Computed values

r2SCAN+rVV10 gives the reaction C3H8N* + H2O → NMe3 + OH* at a full inhibitor layer of trimethylamine (bound by NMe3 → C3H8N* + ½ H2; 3.2 per nm²) on bare Ru(0001) (1.57 nm² cell) (remark: this method missed its lab check on layers' densities and losses) a transition-state energy (relative to the separated reactants) of 0.41 eV, a reaction energy (from the separated reactants to the adsorbed products) of -0.40 eV, a reaction energy (from the separated reactants to the separated products) of 0.58 eV, a reaction energy (from the separated reactants to the separated products, with the surface annealed) of 0.26 eV and a desorption energy of the gaseous product of 0.98 eV.

r2SCAN+rVV10 predicts that the reaction Ru(tmm)(CO)3 → Ru(tmm)(CO)2* + CO* (Ru(tmm)(CO)3 = tricarbonyl(trimethylenemethane)ruthenium) at a full inhibitor layer of (dimethylamino)trimethylsilane (bound by SiMe3(NMe2) → SiC4H12N* + CH3*; 1.1 per nm²) on bare WC(0001), ending in W (0.88 nm² cell) (remark: not checked against measurements) has a transition-state energy (relative to the separated reactants) of -3.41 eV, an activation barrier (from the adsorbed state) of 0.17 eV, a shift of the transition-state energy by the inhibitor (inhibited less uninhibited surface, each at its best site) of 2.51 eV and a reaction energy (from the separated reactants to the adsorbed products) of -3.82 eV.

rev-vdW-DF2//r2SCAN+rVV10 predicts that the reaction Ru(tmm)(CO)3 → Ru(CO)3* + tmm* (Ru(tmm)(CO)3 = tricarbonyl(trimethylenemethane)ruthenium) at a full inhibitor layer of 1,3-diisopropylimidazol-2-ylidene (bound by IiPr → IiPr*; 1.3 per nm²) on pristine Cu(111) (1.48 nm² supercell) (remark: not checked against measurements; from a constrained structure, not a true saddle; the top may be a constrained point on the way into the layer) has a transition-state energy (relative to the separated reactants) of 1.08 eV and a shift of the transition-state energy by the inhibitor (inhibited less uninhibited surface, each at its best site) of 1.09 eV.

rev-vdW-DF2//r2SCAN+rVV10 gives the reaction Hf(MeCp)2Me(OMe) → Hf(MeCp)2(OMe)* + Me* (Hf(MeCp)2Me(OMe) = methoxo(methyl)bis(methylcyclopentadienyl)hafnium) on bare TiSi₂ (C54) (001) (1.57 nm² supercell) (remark: r2SCAN+rVV10 missed its lab check on barriers; the saddle may be that of another motion; the slab has a lower form) a transition-state energy (relative to the separated reactants) of -1.40 eV.

r2SCAN+rVV10 predicts that the reaction O-H* + GaCl3 → O-GaCl2* + HCl at a full inhibitor layer of (dimethylamino)trimethylsilane (bound by SiMe3(NMe2) + H* → SiC3H9* + C2H7N; 2.8 per nm²), less one molecule per cell, on a-SiO₂ with a surface OH coverage of 4.1 per nm² (1.45 nm² supercell) (remark: not checked against measurements; one patch of a glass that a learned potential made; the slab has a lower form) has a transition-state energy (relative to the separated reactants) of -0.28 eV, an activation barrier (from the adsorbed state) of 0.81 eV, a shift of the transition-state energy by the inhibitor (inhibited less uninhibited surface, each at its best site) of 0.30 eV, a reaction energy (from the separated reactants to the adsorbed products) of -0.61 eV and a reaction energy (from the separated reactants to the separated products) of -0.17 eV.

rev-vdW-DF2//r2SCAN+rVV10 gives the reaction MoO2Cl2 → MoO2Cl* + Cl* at a full inhibitor layer of iodoethane (bound by EtI → C2H5* + I*; 1.7 per nm²) on pristine (100) surface of TiN (1.78 nm² supercell) (remark: not checked against measurements) a transition-state energy (relative to the separated reactants) of -2.64 eV, an activation barrier (from the adsorbed state) of 0.49 eV, a shift of the transition-state energy by the inhibitor (inhibited less uninhibited surface, each at its best site) of 0.61 eV and a reaction energy (from the separated reactants to the adsorbed products) of -2.88 eV.

r2SCAN+rVV10 predicts that the reaction MoCl5 → MoCl4* + Cl* at a full inhibitor layer of butanethiol (bound by BuSH + F* → C4H9S* + HF; 4.2 per nm²), less one molecule per cell, on a-HfO₂ surface covered with fluorine at 6.7 atoms/nm² (1.19 nm² supercell) (remark: not checked against measurements; one patch of a glass that a learned potential made; the slab has a lower form) has a transition-state energy (relative to the separated reactants) of 0.13 eV, an activation barrier (from the adsorbed state) of 1.23 eV and a shift of the transition-state energy by the inhibitor (inhibited less uninhibited surface, each at its best site) of 1.85 eV.

rev-vdW-DF2//r2SCAN+rVV10 predicts that the reaction Hf(NEtMe)4 → C12H31HfN4* + H* (by C-H scission; Hf(NEtMe)4 = tetrakis(ethylmethylamido)hafnium) at a full inhibitor layer of aniline (bound by aniline → C6H6N* + ½ H2; 2.7 per nm²), less one molecule per cell, on bare W(110) (1.48 nm² cell) (remark: not checked against measurements; an unconfirmed saddle) has a transition-state energy (relative to the separated reactants) of -0.49 eV, an activation barrier (from the adsorbed state) of 0.57 eV and a shift of the transition-state energy by the inhibitor (inhibited less uninhibited surface, each at its best site) of 2.34 eV.

rev-vdW-DF2//r2SCAN+rVV10 predicts that the reaction Ta(NtBu)(NMe2)3 → C10H26N4Ta* + H* (by C-H scission; Ta(NtBu)(NMe2)3 = (tert-butylimido)tris(dimethylamido)tantalum) at a full inhibitor layer of (dimethylamino)trimethylsilane (bound by SiMe3(NMe2) → SiC5H14N* + ½ H2; 2.0 per nm²) on pristine Mo(110) (1.54 nm² supercell) (remark: not checked against measurements) has a transition-state energy (relative to the separated reactants) of 0.82 eV, an activation barrier (from the adsorbed state) of 1.33 eV and a shift of the transition-state energy by the inhibitor (inhibited less uninhibited surface, each at its best site) of 3.79 eV.

RPBE//r2SCAN+rVV10 predicts that the reaction RuCp2 → C10H9Ru* + H* (by C-H scission; RuCp2 = bis(cyclopentadienyl)ruthenium) on bare Ir(111) (1.02 nm² cell) (remark: r2SCAN+rVV10 missed its lab check on barriers; a higher saddle may lie on the way) has a transition-state energy (relative to the separated reactants) of 1.81 eV.

rev-vdW-DF2//r2SCAN+rVV10 predicts that the reaction Mo(CO)6 → Mo(CO)5* + CO at a full inhibitor layer of octylphosphonic acid (bound by OctPO3H2 → OctPO3H2*; 4.5 per nm²), less one molecule per cell, on amorphous Al2O3 with 7.2 OH per nm² (1.11 nm² cell) (remark: not checked against measurements; a higher saddle may lie on the way; an unconfirmed saddle; one patch of a glass that a learned potential made; the reference layer relaxed to a lower form; the slab has a lower form) has a transition-state energy (relative to the separated reactants) of 2.09 eV and an activation barrier (from the adsorbed state) of 2.60 eV.

rev-vdW-DF2//r2SCAN+rVV10 gives the reaction Hf(NMe2)4 → C8H23HfN4* + H* (by C-H scission; Hf(NMe2)4 = tetrakis(dimethylamido)hafnium) at a full inhibitor layer of butanethiol (bound by BuSH → C4H9S* + H*; 4.4 per nm²) on NiSi(010) without adsorbates, in the Pnma convention that takes b as the shortest axis (1.13 nm² supercell) (remark: not checked against measurements; the slab has a lower form) a transition-state energy (relative to the separated reactants) of 2.04 eV and a shift of the transition-state energy by the inhibitor (inhibited less uninhibited surface, each at its best site) of 3.77 eV.